Calculations on Ca₃SbP (Pmma, No. 51) with r2SCAN+rVV10 yield an energy of formation of -1.2 eV/atom.